Calculated properties

a bilayer of WSSe (Se-W-S from the bottom) on WSSe (S-W-Se from the bottom) sliding from AbA BcB to AbA CaC stacking, sites lettered from the bottom, anions in capitals
functional: LDA
remark: the same calculation in r2SCAN+rVV10 missed its lab check
shear domain wall width (Frenkel-Kontorova model): 4.15 nm

fcc Ir(111) slab with one H adsorbate atom per surface supercell, 102 Å² surface supercell
functional: r²SCAN + Boltzmann transport
remark: this method missed its lab check
surface diffuseness 1 − p (0 = fully specular): 0.611
(ρ_film − ρ_0)·t/2 for a thick film with two identical surfaces: 3.58 μΩ cm nm
σ_d (diffuse scattering, per defect): 10.7 Å²
increase in ρt over the clean surface, normalized to 1 defect per nm²: 0.63 μΩ cm nm

Ti(NH₂)Br* → Ti(NH)Br* + H* on N/Ti-terminated TiN(100)
functional: rev-vdW-DF2
remark: this method missed its lab check; the barrier may be too low, as DFT didn't follow the whole path
transition-state energy relative to the adsorbed reactant: 0.79 eV

gas-phase dissociative ionization e⁻ + GeEtCl3 → GeEtCl2 + Cl⁺ + 2 e⁻
functional: PBE0-D3(BJ)//ωB97X-D3(BJ)
remark: not checked against measurements
minimum energy thermochemically required for the reaction at 0 K: 16.93 eV